r2SCAN+rVV10 on rev-vdW-DF2 geometries gives an ordered monolayer of the sulfonic acid C6H6O3S (R-SO3H → RSO3* + ½ H2, R = phenyl) on bare Ir(111) surface (3.93 molecules per nm², 2 per cell) (remark: not checked against measurements; a thicker slab probably binds a little more strongly) a reaction energy per molecule (from the uncoated surface and the gas, negative if favourable) of -1.46 eV.
optB88-vdW on rev-vdW-DF2 geometries gives an ordered monolayer of the carboxylic acid C5H10O2 (R-COOH → RCOO* + ½ H2, R = butyl) on clean θ-TaN(0001) slab terminated in Ta (4.48 molecules per nm², 1 per cell) (remark: not checked against measurements; the uncoated surface has a lower, rebuilt form; a carboxylate has bent over, and binds through its carbon too) a reaction energy per molecule (from the uncoated surface and the gas, negative if favourable) of -3.53 eV.
optB88-vdW on rev-vdW-DF2 geometries gives an ordered monolayer of the amine C6H7N (R-NH2 → RNH2*, R = phenyl) on unfunctionalized ZrN(100) (3.18 molecules per nm², 1 per cell) (remark: not checked against measurements) a reaction energy per molecule (from the uncoated surface and the gas, negative if favourable) of -1.42 eV.
optB88-vdW on rev-vdW-DF2 geometries predicts that an ordered monolayer of the aminosilane C10H12F5NSi (O-H* + R-SiMe2(NMe2) → O-SiMe2R* + HNMe2, R = pentafluorophenyl) on hydroxylated α-Al2O3(0001), with 15.3 bridging OH per nm² (2.04 molecules per nm², 2 per cell) (remark: not checked against measurements) has a reaction energy per molecule (from the uncoated surface and the gas, negative if favourable) of -0.80 eV.
BEEF-vdW on rev-vdW-DF2 geometries predicts that an ordered monolayer of the aminosilane C12H29NSi (O-H* + R-SiMe2(NMe2) → O-SiMe2R* + HNMe2, R = octyl) on hydroxylated monoclinic HfO2(001) with 7.6 bridging OH per nm² (2.53 molecules per nm², 2 per cell) (remark: not checked against measurements) has a reaction energy per molecule (from the uncoated surface and the gas, negative if favourable) of -1.04 eV.
rev-vdW-DF2 predicts that an ordered monolayer of the alkyne C6H10 (R-C≡CH → RCC* + ½ H2, R = butyl) on unfunctionalized RuAl(110) (3.99 molecules per nm², 1 per cell) (remark: not checked against measurements; r2SCAN+rVV10's magnetism here may be an artefact) has a reaction energy per molecule (from the uncoated surface and the gas, negative if favourable) of -2.54 eV, a reaction energy per area (from the uncoated surface and the gas, negative if favourable) of -10.1 eV/nm² and a work function of the uncoated surface of 4.95 eV.
optB88-vdW on rev-vdW-DF2 geometries gives an ordered monolayer of the carboxylic acid C12H24O2 (R-COOH → RCOO* + ½ H2, R = undecyl) on bare Rh(111) (4.6 molecules per nm², 2 per cell) (remark: not checked against measurements) a reaction energy per molecule (from the uncoated surface and the gas, negative if favourable) of -2.15 eV.
optB88-vdW on rev-vdW-DF2 geometries predicts that an ordered monolayer of the amine C18H39N (R-NH2 → RNH2*, R = octadecyl) on bare Al(111) surface (4.84 molecules per nm², 1 per cell) (remark: not checked against measurements; a thicker slab binds a little more weakly) has a reaction energy per molecule (from the uncoated surface and the gas, negative if favourable) of -2.65 eV.
rev-vdW-DF2 gives an ordered monolayer of the thiol C12H10S (R-SH → RS* + H*, R = biphenyl-4-yl, H* on a surface anion) on bare rutile TiO2(110) (2.61 molecules per nm², 1 per cell) (remark: not checked against measurements; sensitive to the slab's thickness) a reaction energy per molecule (from the uncoated surface and the gas, negative if favourable) of -1.44 eV and a reaction energy per area (from the uncoated surface and the gas, negative if favourable) of -3.8 eV/nm².
r2SCAN+rVV10 on rev-vdW-DF2 geometries predicts that an ordered monolayer of the silanetriol C10H7F17O3Si (O-H* + R-Si(OH)3 → O-Si(OH)2R* + H2O, R = 1H,1H,2H,2H-perfluorodecyl) on 4H-SiC(0001), with one OH on each top Si atom (3.05 molecules per nm², 1 per cell) (remark: not checked against measurements; on the hexagonally stacked one of this polytype's two terraces; the silanes aren't cross-linked; the reference surface relaxed to a lower form) has a reaction energy per molecule (from the uncoated surface and the gas, negative if favourable) of -1.33 eV.
rev-vdW-DF2 predicts that an ordered monolayer of the phosphonic acid C12H27O3P (R-PO(OH)2 → RPO3H* + ½ H2, R = dodecyl) on pristine (001) surface of β-Mo2N (3.69 molecules per nm², 2 per cell) (remark: not checked against measurements; r2SCAN+rVV10's magnetism here may be an artefact; the uncoated surface has a lower, rebuilt form; protons moved, so the layer isn't quite the equation's product) has a reaction energy per molecule (from the uncoated surface and the gas, negative if favourable) of -4.07 eV and a reaction energy per area (from the uncoated surface and the gas, negative if favourable) of -15.0 eV/nm².
BEEF-vdW on rev-vdW-DF2 geometries gives an ordered monolayer of the phosphonic acid C7H9O3P (R-PO(OH)2 → RPO3H* + ½ H2, R = benzyl) on bare Ru(0001) surface (3.97 molecules per nm², 2 per cell) (remark: not checked against measurements) a reaction energy per molecule (from the uncoated surface and the gas, negative if favourable) of -1.66 eV and a work function of the uncoated surface of 5.24 eV.
rev-vdW-DF2 gives an ordered monolayer of the carboxylic acid C7H5F9O2 (R-COOH → RCOO* + ½ H2, R = 1H,1H,2H,2H-perfluorohexyl) on bare Au(111) surface (2.75 molecules per nm², 1 per cell) (remark: not checked against measurements; without the herringbone reconstruction) a reaction energy per molecule (from the uncoated surface and the gas, negative if favourable) of -0.11 eV, a reaction energy per area (from the uncoated surface and the gas, negative if favourable) of -0.3 eV/nm² and a work function of the uncoated surface of 5.48 eV.
r2SCAN+rVV10 on rev-vdW-DF2 geometries predicts that an ordered monolayer of the amine C18H39N (R-NH2 → RNH2*, R = octadecyl) on bare Ni(111) surface (4.81 molecules per nm², 1 per cell) (remark: not checked against measurements) has a reaction energy per molecule (from the uncoated surface and the gas, negative if favourable) of -2.35 eV and a work function of the uncoated surface of 5.01 eV.
optB88-vdW on rev-vdW-DF2 geometries gives an ordered monolayer of the thiol C12H10S (R-SH → RS* + H*, R = biphenyl-4-yl, H* on a surface anion) on uncoated wurtzite-phase ZnO (10-10) (2.98 molecules per nm², 1 per cell) (remark: not checked against measurements) a reaction energy per molecule (from the uncoated surface and the gas, negative if favourable) of -2.98 eV.
r2SCAN+rVV10 on rev-vdW-DF2 geometries predicts that an ordered monolayer of the alkyne C6H10 (C-H* + R-C≡CH → C-CH=CHR*, R = butyl) on diamond(111), with one H on each top C atom (4.56 molecules per nm², 1 per cell) (remark: not checked against measurements) has a reaction energy per molecule (from the uncoated surface and the gas, negative if favourable) of -1.58 eV.